HISS run on Ag9Zn2Al [P4/mmm, #123] finished: density of states N(E) averaged over approximately E_F ± 0.4 eV = 0.237 states/eV per atom
DFT-PBEsol run on Ir4NiCuGa2 [P4/mmm, #123] finished: density of states N(E) averaged over approximately E_F ± 0.4 eV = 0.896 states/eV per atom, spin polarization P close to the Fermi level = -6.64 %, highest spin magnetic moment among all atomic sites = 0.698 μB
DFT-r2SCAN run on YNb2Fe2 [I4/mmm] finished: density of states N(E) averaged over approximately E_F ± 0.4 eV = 0.684 states/eV per atom
rVV10 run on V4Nb2MoWTe16 [Amm2, #38] finished: density of states N(E) averaged over approximately E_F ± 0.4 eV = 0.544 states/eV per atom, spin polarization P close to the Fermi level = -5.94 %, largest normal-mode wavenumber at the simulation cell's Brillouin-zone center = 272.7 cm⁻¹, highest spin magnetic moment among all atomic sites = 1.036 μB, E_mix (ref. V2NbMoTe8 and V2NbWTe8, both Pmm2) = -0.805 meV/atom